When Mn4Fe6C in #65 is calculated with r2SCAN meta-GGA, the net magnetization is 2.58 μB per atom.

We ran HSE06 hybrid DFT on RuOF3 in Cc and found that its net magnetization is 0.00 μB per atom.

We ran DFT (PBE) on ScAl2Si in #129 and found that its bulk modulus B is 87 GPa.

We ran the learned potential PET-MAD, at its own relaxed structure and not DFT's on Ac3SiBi2 in #164 and found that its mean atomic volume of the MLFF-optimized structure is 39.00 Å³ per atom, its formation energy ΔEf with structures relaxed and evaluated by a machine-learned interatomic potential is -0.954 eV/atom and its MLIP energy above competing phases (MLIP-relaxed structures) is 65 meV atom⁻¹.